DFT results

Crystal  Space group  Case  Method  Result
Mn(H2PO4)2·2H2O  P2_1/c  (100) surface plane, 2 H (out of H2O) termination above a half layer of O, H, O (out of H2O) and HO2, from the bulk band edges  r2SCAN+U+rVV10  CBM depth below vacuum 1.26 eV
Ba3SrBiO6  R-3  Bi–Sr antisite pair, charge: 0  r²SCAN  energy required to interchange two atoms on nearby lattice sites 0.22 eV